[PBEsol] cubic MoMn2Al [Fm-3m, #225]: density of states within about 0.2 eV of the Fermi level = 0.790 states/eV per atom, mean Fermi velocity = 2.477 10⁵ m/s, spin polarisation near the Fermi level = -69.52 %, largest spin moment on one atom = 0.640 μB